Calculated properties

amorphous InGaZnO4 with 6.9 OH per nm², surface Ga atom (bonded to 4 O; 2.1 Å below the adsorbate-free surface's top heavy atom) beside reacted GaMe3 (split into C2H6Ga (on O) and CH3 (on Ga)), coverage 0.86 per nm² / r²SCAN ΔSCF on r²SCAN+rVV10 geometries (remark: its lab check passed, but had no case like this; one small patch, and a learned potential made the glass; the surface is metastable, as it has a lower form; other products may be lower) / core-level Ga 2p3/2 binding-energy shift (relative to the substrate's own line) 0.63 eV / initial-state part of the Ga 2p3/2 shift (relative to the substrate's own line) 0.43 eV / final-state (screening) part of the Ga 2p3/2 shift (relative to the substrate's own line) 0.20 eV